Nb1 Se2 Te2 Zr1 (P2/m, No. 10) was studied in r²SCAN+D3(BJ)+SOC, where its D(E) averaged from about 0.4 eV below to about 0.4 eV above E<sub>F</sub> equals 0.518 states/eV per atom.
Within HISS, Ag substituting for Pd in Nb2Mn3Pd (P63/mmc) (1 in 6) (remark: doubtful: the average over energy may be far from the value at the Fermi level itself, and can even change the other way) is found to have a D(E) averaged from about 0.4 eV below to about 0.4 eV above E<sub>F</sub> of 0.682 states/eV per atom.
Within DFT (r2SCAN), Bi substituting for As (site 1 of 2) in As3 Sc4 Te1 (P6<sub>3</sub>/mmc, No. 194) (doped with 4.17% bismuth) is found to have a D(E) averaged from about 0.4 eV below to about 0.4 eV above E<sub>F</sub> of 0.307 states/eV per atom.
A neutral Al antisite on the Mg site (next to 4 Al, 9 Mg and 1 Sr) in Al5 Mg7 Sr1 (Cm, No. 8) (26-atom host supercell) was studied in hybrid DFT (HSE06), where its D(E) averaged from about 0.4 eV below to about 0.4 eV above E<sub>F</sub> equals 0.344 states/eV per atom.
In substituting for Cr in C15 NbCr<sub>2</sub> (Fd-3m, No. 227) (1 of 16 replaced) was studied in HISS, where its D(E) averaged from about 0.4 eV below to about 0.4 eV above E<sub>F</sub> equals 0.482 states/eV per atom.
Within HISS, YB2C2 (I4/mcm) is found to have a D(E) averaged from about 0.4 eV below to about 0.4 eV above E<sub>F</sub> of 0.143 states/eV per atom.
A neutral vacancy on the O sublattice in Cd1 Mn7 O12 (Im-3, No. 204) (40-atom host supercell) was studied in r²SCAN+rVV10, where its D(E) averaged from about 0.4 eV below to about 0.4 eV above E<sub>F</sub> equals 0.182 states/eV per atom, its total magnetic moment per cell equals 54.01 Bohr magnetons and its maximum local spin moment equals 3.794 Bohr magnetons.
Within DFT-PBEsol, Hf substituting for Zr in Mg2 Ni9 Zr1 (R-3m, No. 166) (1 of 4 replaced) is found to have a D(E) averaged from about 0.4 eV below to about 0.4 eV above E<sub>F</sub> of 1.020 states/eV per atom.
A neutral B self-interstitial in B2 Pt5 (P-1, No. 2) (28-atom host supercell) was studied in DFT (r2SCAN), where its D(E) averaged from about 0.4 eV below to about 0.4 eV above E<sub>F</sub> equals 0.322 states/eV per atom.
A neutral V-on-Ge antisite in VW4Ge2Si8 (Fmm2) (45-atom cell) was studied in r²SCAN+SOC, where its D(E) averaged from about 0.4 eV below to about 0.4 eV above E<sub>F</sub> equals 0.228 states/eV per atom.
Within DFT (LDA), As1 Cu2 P1 Si2 Zr2 (P4mm, No. 99) is found to have a D(E) averaged from about 0.4 eV below to about 0.4 eV above E<sub>F</sub> of 0.207 states/eV per atom.
Hf1 S2 Se2 Sn2 Te2 (Cm, No. 8) was studied in r²SCAN+D3(BJ), where its D(E) averaged from about 0.4 eV below to about 0.4 eV above E<sub>F</sub> equals 0.226 states/eV per atom.
A neutral vacancy on the Mg sublattice in Mg1 Nb1 Pd6 (P4/mmm, No. 123) (32-atom host supercell) was studied in HISS, where its D(E) averaged from about 0.4 eV below to about 0.4 eV above E<sub>F</sub> equals 0.317 states/eV per atom.
A neutral Al antisite on the Pt site in Al2 Co2 Mo3 Pt1 (Pm, No. 6) (32-atom host supercell) was studied in DFT (LDA), where its D(E) averaged from about 0.4 eV below to about 0.4 eV above E<sub>F</sub> equals 0.945 states/eV per atom, its total magnetic moment per cell equals 0.010 Bohr magnetons and its maximum local spin moment equals 0.005 Bohr magnetons.
Cr substituting for Fe in Ba1 Fe4 Sb12 (Im-3, No. 204) (1 of 8 replaced) was studied in DFT-PBEsol, where its D(E) averaged from about 0.4 eV below to about 0.4 eV above E<sub>F</sub> equals 0.703 states/eV per atom, its degree of spin polarisation around E<sub>F</sub> equals -37.19 %, its total magnetic moment per cell equals 5.645 Bohr magnetons and its maximum local spin moment equals 2.627 Bohr magnetons.
Within DFT-PBEsol, Al8 Cu1 Pt2 Rh1 (P422, No. 89) is found to have a D(E) averaged from about 0.4 eV below to about 0.4 eV above E<sub>F</sub> of 0.410 states/eV per atom.
Within hybrid DFT (HSE06), Fe substituting for Cu (next to 2 Cu) in Cu3 La3 Ni1 (P-1, No. 2) (1 of 12 replaced) is found to have a D(E) averaged from about 0.4 eV below to about 0.4 eV above E<sub>F</sub> of 0.564 states/eV per atom.
Within DFT (r2SCAN), Al1 As1 Ba1 O8 P1 (P3m1, No. 156) is found to have a D(E) averaged from about 0.4 eV below to about 0.4 eV above E<sub>F</sub> of 0.528 states/eV per atom, a Hill shear modulus of 39.56 GPa, a Young's modulus E in the Hill approximation of 101.6 GPa, a Poisson's ratio (Voigt–Reuss–Hill average) of 0.284, a speed of sound (longitudinal, polycrystalline) of 5.805 km/s and a transverse sound velocity v<sub>t</sub> of the polycrystalline aggregate of 3.189 km/s.
Within DFT-PBEsol, Pd3 Te8 (R-3, No. 148) is found to have a D(E) averaged from about 0.4 eV below to about 0.4 eV above E<sub>F</sub> of 0.510 states/eV per atom.
Within DFT (r2SCAN), a neutral interstitial Cu atom in C5 Nb1 Si3 W1 (P3m1, No. 156) (40-atom host supercell) (remark: doubtful: the cells may differ in a second way, such as a distortion that only some of them made, so their differences needn't come from the stated change) is found to have a D(E) averaged from about 0.4 eV below to about 0.4 eV above E<sub>F</sub> of 0.201 states/eV per atom.
B1 Nb1 Pt1 (Cmcm, No. 63) was studied in HSEsol, where its D(E) averaged from about 0.4 eV below to about 0.4 eV above E<sub>F</sub> equals 0.296 states/eV per atom.
As substituting for Ge in LaPtGeSi (P21/m) (1 in 8) was studied in DFT-PBEsol, where its D(E) averaged from about 0.4 eV below to about 0.4 eV above E<sub>F</sub> equals 0.345 states/eV per atom.
Ir substituting for Pt (site 4 of 4) in Pt9CuSn2 (P4/mmm) (1 in 18) was studied in hybrid DFT (HSE06), where its D(E) averaged from about 0.4 eV below to about 0.4 eV above E<sub>F</sub> equals 0.524 states/eV per atom.
Within DFT (r2SCAN), Ag5 Pd1 (Cmmm, No. 65) is found to have a D(E) averaged from about 0.4 eV below to about 0.4 eV above E<sub>F</sub> of 0.259 states/eV per atom.
Within DFT-PBEsol, Zr substituting for Sc in Ni4 Pd1 Sc1 (F-43m, No. 216) (1 of 4 replaced) is found to have a D(E) averaged from about 0.4 eV below to about 0.4 eV above E<sub>F</sub> of 1.236 states/eV per atom.
Hf substituting for Mn in Ga4 Mn1 (R-3m, No. 166) (1 of 6 replaced) was studied in DFT (r2SCAN), where its D(E) averaged from about 0.4 eV below to about 0.4 eV above E<sub>F</sub> equals 0.226 states/eV per atom, its degree of spin polarisation around E<sub>F</sub> equals 9.55 %, its total magnetic moment per cell equals 1.256 Bohr magnetons and its maximum local spin moment equals 1.593 Bohr magnetons.
A neutral Co antisite on the Pd site (next to 5 Co, 3 Ni and 5 Pd) in Co3 Ni5 Pd2 (Cm, No. 8) (30-atom host supercell) was studied in DFT (r2SCAN), where its D(E) averaged from about 0.4 eV below to about 0.4 eV above E<sub>F</sub> equals 1.048 states/eV per atom, its degree of spin polarisation around E<sub>F</sub> equals -72.63 %, its total magnetic moment per cell equals 31.79 Bohr magnetons and its maximum local spin moment equals 2.094 Bohr magnetons.
C5 Ta4 (I4/m, No. 87) was studied in LAK, where its D(E) averaged from about 0.4 eV below to about 0.4 eV above E<sub>F</sub> equals 0.303 states/eV per atom.
Sb substituting for Ru in modified-fluorite RuO<sub>2</sub> (1 of 8 replaced) was studied in hybrid DFT (HSE06), where its D(E) averaged from about 0.4 eV below to about 0.4 eV above E<sub>F</sub> equals 0.319 states/eV per atom.
Sc6Mn3AlGa2C3 (C2/m) was studied in WC, where its D(E) averaged from about 0.4 eV below to about 0.4 eV above E<sub>F</sub> equals 0.466 states/eV per atom.
A neutral Mg-on-Ag antisite in Mg2Au2Ag (P4/mbm) (30-atom cell) was studied in DFT (LDA), where its D(E) averaged from about 0.4 eV below to about 0.4 eV above E<sub>F</sub> equals 0.298 states/eV per atom.
Within DFT (r2SCAN), a neutral O vacancy (next to 1 Fe) in LiSr4Fe3O12 (Im-3m) (40-atom cell) is found to have a D(E) averaged from about 0.4 eV below to about 0.4 eV above E<sub>F</sub> of 0.176 states/eV per atom, a degree of spin polarisation around E<sub>F</sub> of 3.05 % and a maximum local spin moment of 2.801 Bohr magnetons.